Simulation summary

Calculations on IrCo2 in Immm, no. 71 with SevenNet-l3i5 (machine-learned potential) yield an arithmetic mean of the Voigt and Reuss shear moduli of 118.3 GPa, a Hill-averaged Young's modulus of 301.9 GPa, a ν (Hill average) of 0.276, an isotropic aggregate VP of 5.182 km/s, a vt (polycrystal) of 2.882 km/s and a Debye temperature (elastic) of 416.8 K.

With PET-OMAD-S (machine-learned potential), we obtain for Al5P2As3 in Cm, no. 8 an arithmetic mean of the Voigt and Reuss shear moduli of 37.92 GPa, a Hill-averaged Young's modulus of 97.12 GPa, a ν (Hill average) of 0.280, a HV (empirical estimate) of 5.726 GPa, an isotropic aggregate VP of 6.230 km/s and a vt (polycrystal) of 3.441 km/s.

With PET-OMAD-S (machine-learned potential), we obtain for rock-salt strontium selenide in Fm-3m, no. 225 an arithmetic mean of the Voigt and Reuss shear moduli of 26.68 GPa, a Hill-averaged Young's modulus of 65.63 GPa, a C11 of 98.93 GPa, a C12 of 11.25 GPa, a C44 of 18.91 GPa and a ν (Hill average) of 0.230.

With DFT-PBE, we obtain for MgZnO2 in P3m1, no. 156 an arithmetic mean of the Voigt and Reuss shear moduli of 44.47 GPa, a Hill-averaged Young's modulus of 118.9 GPa, a C11 of 188.9 GPa, a C12 of 99.90 GPa, a C13 of 86.63 GPa and a C33 of 169.3 GPa.

Calculations on RuRhAl2 in P4/mmm with DFT-PBEsol yield an arithmetic mean of the Voigt and Reuss shear moduli of 119.7 GPa, a Hill-averaged Young's modulus of 302.9 GPa, a C11 of 374.8 GPa, a C12 of 128.3 GPa, a C13 of 142.4 GPa and a C33 of 358.9 GPa.

With DFT-PBEsol, we obtain for Na2CdSnTe4 in I-42m, no. 121 an arithmetic mean of the Voigt and Reuss shear moduli of 6.60 GPa, a Hill-averaged Young's modulus of 18.12 GPa, a C11 of 27.77 GPa, a C12 of 26.44 GPa and a C13 of 11.61 GPa.

Calculations on SnSi3Ge4 in P-43m, no. 215 with DFT-PBEsol yield an arithmetic mean of the Voigt and Reuss shear moduli of 47.92 GPa, a Hill-averaged Young's modulus of 117.6 GPa and a mixing energy relative to SiGe and SnGe in the F-43m structure of 36.60 meV atom⁻¹.

With DFT-PBE, we obtain for HfSnO4 in C2/m, no. 12 an arithmetic mean of the Voigt and Reuss shear moduli of 46.22 GPa, a Hill-averaged Young's modulus of 126.5 GPa, a ν (Hill average) of 0.368, an isotropic aggregate VP of 5.632 km/s, a vt (polycrystal) of 2.572 km/s and a Debye temperature (elastic) of 355.5 K.

With SevenNet-l3i5+D3(BJ) (machine-learned potential), we obtain for Sc2InGaO6 in R3, no. 146 an arithmetic mean of the Voigt and Reuss shear moduli of 69.60 GPa, a Hill-averaged Young's modulus of 184.8 GPa, an ω_max(Γ) of the simulation cell of 628.0 1/cm, a mixing energy relative to ScInO3 and ScGaO3 in the R3c structure of 10.39 meV atom⁻¹, a ν (Hill average) of 0.328 and an isotropic aggregate VP of 7.159 km/s.

With SevenNet-l3i5 (machine-learned potential), we obtain for CuCo4AlSe8 in F-43m, no. 216 an arithmetic mean of the Voigt and Reuss shear moduli of 26.90 GPa, a Hill-averaged Young's modulus of 72.91 GPa, a C11 of 111.7 GPa, a C12 of 69.99 GPa and a C44 of 31.90 GPa.

With PET-OMAD-S (machine-learned potential), we obtain for In2SbGa6Al3P12 in C2, no. 5 an arithmetic mean of the Voigt and Reuss shear moduli of 26.74 GPa, a Hill-averaged Young's modulus of 71.33 GPa, an ω_max(Γ) of the simulation cell of 415.5 1/cm, a ν (Hill average) of 0.334, an isotropic aggregate VP of 5.237 km/s and a vt (polycrystal) of 2.616 km/s.

With MEAM (force field), we obtain for MnFe2Ni3 in Pmmm an arithmetic mean of the Voigt and Reuss shear moduli of 56.20 GPa and a Hill-averaged Young's modulus of 152.2 GPa.

Calculations on BiSb3Se2Te4 in R3m with PET-MAD-S 1.6+D3(BJ) (machine-learned potential) yield an arithmetic mean of the Voigt and Reuss shear moduli of 19.07 GPa, a Hill-averaged Young's modulus of 48.23 GPa, a C11 of 67.91 GPa, a C12 of 21.77 GPa, a C13 of 22.33 GPa and a C33 of 44.67 GPa.

With PET-OMat-S (machine-learned potential), we obtain for ZnCd3Te4 in P-43m, no. 215 an arithmetic mean of the Voigt and Reuss shear moduli of 15.04 GPa, a Hill-averaged Young's modulus of 39.65 GPa, a mixing energy relative to CdTe and ZnTe in the F-43m structure of 5.978 meV atom⁻¹, a ν (Hill average) of 0.318, an isotropic aggregate VP of 3.206 km/s and a vt (polycrystal) of 1.656 km/s.

With PET-OMat-S (machine-learned potential), we obtain for Ti4AlCN2 in P3m1, no. 156 an arithmetic mean of the Voigt and Reuss shear moduli of 129.8 GPa, a Hill-averaged Young's modulus of 314.8 GPa, a C11 of 352.2 GPa, a C12 of 93.59 GPa, a C13 of 103.2 GPa and a C33 of 338.9 GPa.

With SevenNet-0 (machine-learned potential), we obtain for Mg3AsP in Cmme, no. 67 an arithmetic mean of the Voigt and Reuss shear moduli of 30.53 GPa, a Hill-averaged Young's modulus of 77.15 GPa, an ω_max(Γ) of the simulation cell of 323.4 1/cm, a ν (Hill average) of 0.264, an isotropic aggregate VP of 6.078 km/s and a vt (polycrystal) of 3.444 km/s.